First-principles data

r2SCAN+rVV10 predicts that C₁₂I₄F₆ [P2₁2₁2, orthorhombic] has an electrons per atom (filled shells, C 2p) of 2.4, a band centre from the valence band top (filled shells, C 2p) of -5.48 eV, an electrons per atom (filled shells, I 5p) of 4.8, a band centre from the valence band top (filled shells, I 5p) of -1.55 eV, an electrons per atom (filled shells, F 2p) of 5.2 and a band centre from the valence band top (filled shells, F 2p) of -6.21 eV.
r2SCAN+rVV10 gives CsIBr₄ [C2/c, monoclinic] an energy above hull of 0.0 meV/atom, a cohesive energy of 2.14 eV/atom, a density of 4.28 g/cm³ and a formation energy with spin-orbit coupling of -0.780 eV/atom.
DFT-r2SCAN predicts that RbPuO(PO4) [C2/c] has an electron effective mass of 4.10 electron masses.
DFT-r2SCAN gives Rb₃GaPb₄ [Pmmn, orthorhombic] a states at Fermi level with spin-orbit coupling of 0.34 per eV per atom.
DFT-r2SCAN gives TiMoAs2 [Pmc21] a bulk modulus of 143 GPa.
r2SCAN+U predicts that Sr3NiScO6 [C2/c] has a magnetic moment of 0.09 μB per atom.
DFT-r2SCAN gives Mg₂PtAg [Fm3̄m, cubic] a states at the Fermi level per eV per atom of its element (Pt 5d) of 0.19 and a states at the Fermi level per eV per atom of its element (Ag 4d) of 0.032.
r2SCAN+rVV10 gives SrSe₂ [C2/c, monoclinic] a formation energy of -1.56 eV per atom.
DFT-r2SCAN predicts that Y₂MnInC [P4/mmm, tetragonal] has a unscreened plasma energy of free electrons of 3.24 eV, a least unscreened plasma energy over polarisations of 2.89 eV, a lowest plasmon of 13.75 eV, a sunlight absorbed by an opaque piece of 50 %, a daylight through a 10 nm film of 26 % and a width of hyperbolic range of 0.00 eV.
r2SCAN+rVV10 predicts that Ba₄GaSb₄ [P4₂/nmc, tetragonal] has a volume of 39.3 Å³ per atom.
DFT-r2SCAN predicts that Cu₂PdSi [Cmcm, orthorhombic] has a width of hyperbolic range of 0.00 eV and a mean interband ε2 from 800 to 2500 nm of 42.
DFT-r2SCAN predicts that Hf₂CrIr [P4/mmm, tetragonal] has a magnetisation of 0.19 T and a spin polarisation at Fermi level of -62 %.
r2SCAN+SOC predicts that V4Cr2Ga [R-3m] has a magnetic anisotropy constant of 0.27 MJ/m³ and a magnetic anisotropy energy of 0.027 meV per magnetic atom.
DFT-r2SCAN predicts that YNiCuAl [R3m, rhombohedral] has a resistivity times mean free path along worst axis of 15.4 ×10⁻¹⁶ Ω m².
r2SCAN+U predicts that Ca2Mn(PO4)2·2H2O [P-1] has an electrons per atom (filled shells, O 2p) of 5.1 and a band centre from the valence band top (filled shells, O 2p) of -3.82 eV.
DFT-r2SCAN predicts that Sr₂Pt₃ [Cmce, orthorhombic] has an absorption of a small sphere in water (400 to 700 nm) of 15 μm²/μm³ and an absorption of a small sphere in water (700 to 1350 nm) of 5.3 μm²/μm³.